Compound & Space group & System & Method & Remark & Anisotropic part (A∥ − A_iso)/2 of the ⁶³Cu hyperfine interaction [MHz] \\
\hline
monoclinic HfO2 & P21/c, #14 & Cu(Hf) defect, charge -1, spin 1, about C1 symmetry, nucleus: Cu with 6 O at 1.92 to 2.31 Å, part of the defect and with the most spin & r2SCAN on HSE06 geometries & transition-metal guests' couplings missed their lab check; the ground state is unsure; the orbital term is left out, and may be large & -12.8 \\
C & Fd-3m, #227 & Cu(C) defect, charge -1, spin 1, about C2v symmetry, nucleus: Cu with 8 C at 1.76 to 2.49 Å, part of the defect and with the most spin & DD-PBE0 on HSE06 geometries & transition-metal guests' couplings missed their lab check; the orbital term is left out, and may be large & -54.2 \\